DFT results

Calculations on a neutral vacant phosphorus site (Va_P) (site 5 of 6) in monoclinic In₃GaAl₂P₆ in Cm, no. 8 (supercell size: 36 atoms, reference: pure elements) with HSE (remark: doubtful: it includes the strain energy of another functional's geometry) yield a ΔEf of 3.20 eV. With PET-OMAD-S (machine-learned potential), we obtain for a neutral vacant phosphorus site (Va_P) in hexagonal Zr₅Pb₃P in P6₃/mcm, no. 193 (supercell size: 36 atoms, reference: pure elements) a ΔEf of 2.72 eV. With r²SCAN+D3(BJ)-ATM, we obtain for a neutral vacant phosphorus site (Va_P) (site 1 of 2) in tetragonal ordered Rb₀.₅Na₀.₅MgP in P4mm, no. 99 (supercell size: 24 atoms, reference: pure elements) a ΔEf of 3.93 eV. With r²SCAN, we obtain for a neutral carbon interstitial (Cᵢ) in cubic GdFe₂ in Fd3̄m, no. 227 (Fe-rich limit, 24-atom supercell) (remark: doubtful: it includes the strain energy of another functional's geometry) a ΔEf of 0.46 eV. With HSE, we obtain for a neutral vacant carbon site (Va_C) in monoclinic Sn₂Si₅C in Pm, no. 6 (supercell size: 32 atoms, reference: pure elements) (remark: doubtful: it includes the strain energy of another functional's geometry) a ΔEf of -4.11 eV. Calculations on a neutral vacant phosphorus site (Va_P) (next to 1 Al and 3 In) in rhombohedral ordered In₀.₂₅Ga₀.₂₅Al₀.₅P in R3m, no. 160 (supercell size: 32 atoms, reference: pure elements) with GGA-PBEsol yield a ΔEf of 2.22 eV. Calculations on a neutral vacant platinum site (Va_Pt) (next to 2 Ge and 10 Pt) in monoclinic Pt₅Ge in C2/m, no. 12 (Pt-rich limit, 36-atom supercell) with r²SCAN yield a ΔEf of 0.62 eV. Calculations on a neutral vacant indium site (Va_In) (site 3 of 3) in monoclinic ordered In₀.₃₇₅Ga₀.₁₂₅Al₀.₅Sb in Pm, no. 6 (supercell size: 32 atoms, reference: pure elements) with PET-MAD-S 1.6 (machine-learned potential) yield a ΔEf of 2.62 eV. Calculations on a neutral In vacancy (site 1 of 5) in MgIn12Sn3 in P4/mmm (32-atom cell, from the pure elements) with r²SCAN+rVV10 (remark: doubtful: it includes the strain energy of another functional's geometry) yield a ΔEf of 0.53 eV. Calculations on a neutral sulfur-on-selenium antisite (S_Se) (site 2 of 2) in monoclinic In₃Se₂S in C2/m, no. 12 (supercell size: 36 atoms, reference: pure elements) with mBEEF (remark: doubtful: it includes the strain energy of another functional's geometry) yield a ΔEf of -0.20 eV. With r²SCAN+rVV10, we obtain for a neutral vacant scandium site (Va_Sc) (next to 10 Cu and 8 Ni) in orthorhombic Sc₂Ni₅Cu₅ in Pmmm, no. 47 (supercell size: 24 atoms, reference: pure elements) a ΔEf of 3.85 eV. With optPBE-vdW, we obtain for a neutral cobalt-on-iridium antisite (Co_Ir) in monoclinic IrCo₃Ni₄ in C2/m, no. 12 (supercell size: 32 atoms, reference: pure elements) (remark: doubtful: it includes the strain energy of another functional's geometry) a ΔEf of -0.60 eV. Calculations on a neutral vacant tellurium site (Va_Te) (site 4 of 5) in tetragonal La₄BiTe₇ in P4̄m2, no. 115 (supercell size: 24 atoms, reference: pure elements) with HSE (remark: doubtful: it includes the strain energy of another functional's geometry) yield a ΔEf of 3.60 eV. Calculations on a neutral copper interstitial (Cuᵢ) in orthorhombic ordered CdS₀.₅Te₀.₅ in Pmn2₁, no. 31 (supercell size: 32 atoms, reference: pure elements) with WC (remark: doubtful: it includes the strain energy of another functional's geometry) yield a ΔEf of 1.57 eV. With HSE, we obtain for a neutral vacant chlorine site (Va_Cl) in cubic Fr₂LiInCl₆ in Fm3̄m, no. 225 (supercell size: 30 atoms, reference: pure elements) (remark: doubtful: it includes the strain energy of another functional's geometry) a ΔEf of 2.71 eV. Calculations on a neutral indium-on-bismuth antisite (In_Bi) in monoclinic In₂BiSbTe₄ in P2/m, no. 10 (supercell size: 32 atoms, reference: pure elements) with r²SCAN (remark: doubtful) yield a ΔEf of -0.55 eV. With GGA-PBEsol, we obtain for neutral interstitial silicon (Siᵢ) in rhombohedral MoSiC₂ in R3m, no. 160 (supercell size: 28 atoms, reference: pure elements) a ΔEf of 0.52 eV. Calculations on a neutral Ti vacancy (site 3 of 3) in Ti3Nb2CN4 in I4mm (50-atom cell, from the pure elements) with r²SCAN+SOC (remark: doubtful: it includes the strain energy of another functional's geometry) yield a ΔEf of 2.66 eV. With MACE-MPA-0 (machine-learned potential), we obtain for a neutral vacant tellurium site (Va_Te) (site 1 of 2) in rhombohedral ordered Cd₀.₆₂₅Zn₀.₃₇₅S₀.₇₅Te₀.₂₅ in R3m, no. 160 (supercell size: 48 atoms, reference: pure elements) a ΔEf of 0.37 eV. With AM05, we obtain for a neutral La vacancy in MgLa2YN in P4/mmm (30-atom cell, from the pure elements) (remark: doubtful: it includes the strain energy of another functional's geometry) a ΔEf of 2.46 eV. With r²SCAN, we obtain for a neutral vacant palladium site (Va_Pd) (11-fold site) in hexagonal Pd₅AgSn₃ in P6₃/mcm, no. 193 (supercell size: 36 atoms, reference: pure elements) a ΔEf of 0.76 eV. With TPSS, we obtain for a neutral cesium-on-rubidium antisite (Cs_Rb) (site 2 of 2) in rhombohedral CsRb₂YI₆ in R3, no. 146 (supercell size: 30 atoms, reference: pure elements) (remark: doubtful: it includes the strain energy of another functional's geometry) a ΔEf of -0.11 eV. Calculations on a neutral vacant oxygen site (Va_O) (6-fold site) in orthorhombic Sr₂Fe₃O₃S₂ in Pbam, no. 55 (supercell size: 40 atoms, reference: pure elements) with LDA (remark: doubtful: it includes the strain energy of another functional's geometry) yield a ΔEf of 4.78 eV. Calculations on a neutral vacant germanium site (Va_Ge) (site 4 of 7) in monoclinic SnSi₆Ge₇ in Cm, no. 8 (supercell size: 42 atoms, reference: pure elements) with LDA (remark: doubtful: it includes the strain energy of another functional's geometry) yield a ΔEf of 2.12 eV.